Calculated properties

At the LDA on r2SCAN+rVV10 geometries level, a free-standing (001) slab of monoclinic (P21/c) HfO₂ with 6 cation layers (with 2 adsorbed H₂O per face in a 26 Å² surface unit cell) (remark: the same calculation in r2SCAN+rVV10 missed its lab check) shows a surface energy (mean of both faces, relative to the crystal and free H2O at 0 K) of -0.4 J/m^2 and a mean H₂O uptake energy per molecule, relative to the adsorbate-free film (negative if downhill) of -1.970 eV.